Zr3MoS4Se2Te2 (P1) by rVV10 (remark: doubtful: it relaxed to a cell whose proportions differ from the given one's by over 8%) => average DOS within approximately ±0.4 eV of the Fermi level 0.495 states/eV per atom, spin polarization ratio near the Fermi energy 3.69 %, maximum local spin moment 1.004 Bohr magnetons, mixing energy relative to Mo2S2SeTe and Zr2S2SeTe in the Cm structure 50.15 meV atom⁻¹
Au9InSb2 (P-3m1) by PBEsol (remark: doubtful) => average DOS within approximately ±0.4 eV of the Fermi level 0.317 states/eV per atom
Zr3Sc3Ru2Pd4 (I4/mmm, no. 139), under biaxial strain of +1.6% in the (110) plane by r2SCAN+SOC => average DOS within approximately ±0.4 eV of the Fermi level 0.644 states/eV per atom, mean in-plane stress (negative in compression) 3.549 GPa
Co2RhNi3Mg6 (Immm, no. 71), under biaxial strain of +2% in the (001) plane by TM => average DOS within approximately ±0.4 eV of the Fermi level 0.753 states/eV per atom, E_strain 7.007 meV atom⁻¹, mean in-plane stress (negative in compression) 4.176 GPa
V3CN2 (Ima2), on the lattice of Ta3CN2 by PBEsol => average DOS within approximately ±0.4 eV of the Fermi level 0.442 states/eV per atom
Cu10InSn (C2/m), -1.6% biaxial strain in the (010) plane by r²SCAN => average DOS within approximately ±0.4 eV of the Fermi level 0.266 states/eV per atom, E_strain 3.977 meV atom⁻¹, mean in-plane stress (negative in compression) -2.750 GPa
Ta3VCr8 (P-4m2) by r²SCAN => average DOS within approximately ±0.4 eV of the Fermi level 1.014 states/eV per atom
Au3Sn6BiSb2 (C2/m, no. 12), under uniaxial strain of +1.5% in the [001] direction by MVS => average DOS within approximately ±0.4 eV of the Fermi level 0.414 states/eV per atom
Ca5NbO6 (C2/m, no. 12), under uniaxial strain of +2.4% in the [100] direction by optB86b-vdW => average DOS within approximately ±0.4 eV of the Fermi level 0.488 states/eV per atom
ZrWO4 (Pc) by PBEsol => average DOS within approximately ±0.4 eV of the Fermi level 0.356 states/eV per atom
MgHfAsP (P2/m, no. 10) by r2SCAN+SOC => average DOS within approximately ±0.4 eV of the Fermi level 0.138 states/eV per atom, mixing energy relative to MgHfAs2 and MgHfP2 in the R-3m structure 9.718 meV atom⁻¹
HfNb3PtIn (P1, no. 1) by HSE12s => average DOS within approximately ±0.4 eV of the Fermi level 0.679 states/eV per atom
Ti4S5Te3 (P3m1, no. 156), under uniaxial strain of +2.4% in the [11-20] direction by LDA => average DOS within approximately ±0.4 eV of the Fermi level 0.558 states/eV per atom, E_strain 3.472 meV atom⁻¹, applied uniaxial stress (σ > 0 for tension) 2.200 GPa
Ca6MgCd3In2 (I4mm, no. 107), at the lattice parameters of Ca6MgCd3Al2 by r²SCAN => average DOS within approximately ±0.4 eV of the Fermi level 0.534 states/eV per atom
3R-NbSe2 by r2SCAN+D3(BJ) => average DOS within approximately ±0.4 eV of the Fermi level 0.712 states/eV per atom, highest zone-center phonon frequency of the computed cell 284.6 cm-1
La4Pt2CuAg5 (Fmm2) by PBEsol => average DOS within approximately ±0.4 eV of the Fermi level 0.666 states/eV per atom, highest zone-center phonon frequency of the computed cell 185.6 cm-1
Co4RuWSi4 (Cmmm, no. 65) by mBEEF => average DOS within approximately ±0.4 eV of the Fermi level 0.758 states/eV per atom
RuSn2 (I4/mcm, no. 140) by r2SCAN-L => average DOS within approximately ±0.4 eV of the Fermi level 0.680 states/eV per atom
LiPd2Au9 (P-3m1) by PBEsol => average DOS within approximately ±0.4 eV of the Fermi level 0.332 states/eV per atom
NbV3Ni8 (Immm, no. 71), under biaxial strain of +0.5% in the (001) plane by r²SCAN => average DOS within approximately ±0.4 eV of the Fermi level 0.656 states/eV per atom, E_strain 0.851 meV atom⁻¹, mean in-plane stress (negative in compression) 2.270 GPa
Zr2FeZn3 (R-3m) by LDA => average DOS within approximately ±0.4 eV of the Fermi level 1.025 states/eV per atom, maximum local spin moment 0.978 Bohr magnetons
TiGaN2 (P4/mmm, no. 123) by TASK => average DOS within approximately ±0.4 eV of the Fermi level 0.327 states/eV per atom
PtNi5 (P2/m) by r²SCAN => average DOS within approximately ±0.4 eV of the Fermi level 1.157 states/eV per atom, spin polarization ratio near the Fermi energy -73.82 %, highest zone-center phonon frequency of the computed cell 285.7 cm-1, maximum local spin moment 0.865 Bohr magnetons
LiPd2Cu9 (P-3m1, no. 164) by HSE06 => average DOS within approximately ±0.4 eV of the Fermi level 0.218 states/eV per atom